Simulation summary

PET-MAD-S 1.6 (machine-learned potential) predicts that W10NbTa in P-1, triclinic has a lowest optical-branch frequency at the BZ center (negative for an imaginary mode) of 123.8 cm-1.

r²SCAN gives PtCo2Fe in P4/mmm, tetragonal a lowest optical-branch frequency at the BZ center (negative for an imaginary mode) of 139.5 cm-1.